Compound  Symmetry  Case  experiment  Method  Result
In₂Te₃  I4₁md  -  In2Te3 (F-43m): smallest direct gap 1.14 eV (298 K)  v2-sregTM  calculated smallest direct gap 1.559 eV
SrCa2MoN4  Pmn21  at 2 GPa  -  N12  calculated smallest direct gap 2.744 eV
C₆H₈Cl₂N₂Pd  P2/c  +1% biaxial strain parallel to (010)  -  HSE06  calculated smallest direct gap 2.995 eV
LiAgC₂  P6̄m2  -  -  HSE12  calculated smallest direct gap 3.761 eV; hole mass (harmonic mean over directions) 1.217 m_e
Mg₂ZnBN₃  P6₃/mmc  -2.25% biaxial strain parallel to (0001)  -  HSE06  calculated smallest direct gap 2.194 eV; hole mass (harmonic mean over directions) 0.508 m_e; energy relative to the unstrained cell 10.69 meV/atom; mean in-plane stress, positive in tension -6.497 GPa
ordered In₀.₄Ga₀.₆Sb  Cm  -  In0.4Ga0.6Sb (alloy, F-43m): band gap 0.4 eV (polycrystal, 300 K, electrical and optical)  HSE06  calculated smallest direct gap 0.470 eV
Rb₂AgYF₆  Fm3̄m  -  -  B3LYP  calculated smallest direct gap 5.315 eV; median energy of the optical transitions 16.24 eV
MgBH₅  C2/c  -  -  PBEsol  calculated smallest direct gap 4.568 eV